First-principles data

crystal; symmetry; method; remark; result
Fe₆CoNi; R3̄m; r²SCAN; -; "Fermi-level DOS projected onto Fe 3d orbitals (per eV per Fe atom) 0.17; Fermi-level DOS projected onto Co 3d orbitals (per eV per Co atom) 0.21; Fermi-level DOS projected onto Ni 3d orbitals (per eV per Ni atom) 0.11"
RbUBS4; P21/m; HSE06; -; calculated smallest direct gap 2.08 eV
SrRuOsP2; I-4m2; r²SCAN; -; density of states at the Fermi level with spin-orbit coupling 0.35 per eV per atom
Na₂CeAcS₄; P2/m; HSE06; -; calculated smallest direct gap 3.06 eV
CeMn₂B₆; Immm; r²SCAN; -; "first-neighbor distance r(B–B) 1.74 angstrom; NN Mn–B separation 2.11 angstrom; NN Ce–B separation 2.79 angstrom"
Y2Ni2Sb; P4/mbm; r²SCAN; metallic, and in good metals electrons carry most of the heat; "ratio of bulk to shear moduli (K/G) 2.48; longitudinal sound velocity vL 4.50 km/s; shear wave velocity 2.30 km/s; average elastic wave velocity vm 2.58 km/s; θ_Debye 284 K; amorphous limit of the lattice thermal conductivity 0.69 W/m-K"
Ag₂MgZr₂F₁₄; C2/m; r²SCAN; -; "Vzz at the Ag nucleus -16.3 ×10²¹ V/m²; asymmetry parameter of the electric field gradient at Ag 0.46; Vzz at the Mg nucleus -0.42 ×10²¹ V/m²; asymmetry parameter of the electric field gradient at Mg 0.12; magnitude of the Mg quadrupole coupling constant 2.03 MHz; highest pure quadrupole resonance frequency of magnesium 0.608 MHz"
UWO₅; P222₁; r2SCAN+U; -; volume magnetization μ0M 0.059 T
Cu₁₅Al₄Sn; P4/mmm; r²SCAN; -; "NN Cu–Al separation 2.56 angstrom; first-neighbor distance r(Cu–Cu) 2.56 angstrom; NN Cu–Sn separation 2.63 angstrom"
LaGdCu₂O₄; P3̄m1; r²SCAN; -; "energy above the hull (EAH) 39 meV atom⁻¹; cohesive energy (E_coh) 5.87 eV atom⁻¹; ρ 5.93 g/cm³"
OsGa2; Fddd; r²SCAN; -; NN Os–Ga separation 2.57 angstrom
LuMoO4Br; P-1; r²SCAN; -; bulk modulus K 62 GPa
C15H10CdO6; P2/c; r2SCAN+rVV10; -; effective mass of electrons 7.30 m₀
NdDy₃S₆; P2₁/m; r²SCAN; -; "effective hole mass 3° away from the [101̄] direction 0.35 m₀; hole effective mass along b 1.4 m₀; effective hole mass 4° away from the [101] direction 2.0 m₀"
C₁₂H₁₄ClN₅O₂S; P1̄; r2SCAN+rVV10; -; "occupation n_2p per N atom 3.3; centroid of the occupied N 2p PDOS (E_VBM = 0) -5.23 eV; occupation n_3p per S atom 4.4; centroid of the occupied S 3p PDOS (E_VBM = 0) -1.54 eV; occupation n_3p per Cl atom 5.1; centroid of the occupied Cl 3p PDOS (E_VBM = 0) -3.55 eV"
elpasolite K₂NaScF₆; -; r2SCAN shifted to the HSE06 gap; -; "static index of refraction (electronic only) 1.43; electronic dielectric constant 2.04; 589 nm refractive index 1.43; Abbe number 89; direct optical absorption onset E_onset at 1 μm⁻¹ 9.25 eV; calculated onset–gap separation (E_onset − E_gap) 0.08 eV"
SrHfTiIr₂; I4̄m2; r²SCAN; -; "R at λ = 450 nm 45 %; R at λ = 550 nm 45 %; R at λ = 633 nm 47 %; R at λ = 650 nm 47 %"
Mg11Pd4In9; Cmmm; r²SCAN; -; "Vzz at the Pd nucleus -1.87 ×10²¹ V/m²; asymmetry parameter of the electric field gradient at Pd 0.59; magnitude of the Pd quadrupole coupling constant 29.9 MHz; highest pure quadrupole resonance frequency of palladium 8.46 MHz"
Ba2PtAg2; C2/m; r²SCAN; -; "plasma frequency 2.79 eV; root-mean-square Fermi velocity 4.57 ×10⁵ m/s; electrical resistivity times electron MFP 30.6 ×10⁻¹⁶ Ω m²; lowest free-carrier plasma energy 2.44 eV; highest plasma frequency ωp in any direction 3.30 eV; resistivity–mean free path product along the best axis 22.0 ×10⁻¹⁶ Ω m²"
InSb₃; Amm2; r2SCAN+rVV10; -; "absorption cross section per unit volume of a small sphere in water from 400 to 700 nm 8.7 μm²/μm³; absorption cross section per unit volume of a small sphere in water from 700 to 1350 nm 2.7 μm²/μm³"
BiSc₆Te₅; C2/m; r2SCAN+rVV10; -; "absorptive part of the interband relative permittivity at 3 eV 7.8; absorptive part of the interband relative permittivity at 5 eV 8.9"
C₁₃H₇Cl₃O₃; P1̄; r2SCAN + SOC; -; "spin splitting of the valence band 0.00 meV; valence-band spin-splitting coefficient α 0.00 eV Å; spin-splitting energy ΔE (CB) 0.00 meV; spin-splitting strength α in the conduction band 0.00 eV Å"
LaInTe₂; Amm2; r2SCAN+rVV10; -; "mean Bader effective charge QB of La 1.63 e; mean Bader effective charge QB of In 0.37 e; mean Bader effective charge QB of Te -1.00 e"
K2TiF6; P-3m1; r²SCAN; -; "magnitude of the Ti quadrupole coupling constant 7.79 MHz; highest pure quadrupole resonance frequency of titanium 1.67 MHz; Vzz at the F nucleus 4.34 ×10²¹ V/m²; asymmetry parameter of the electric field gradient at F 0.24"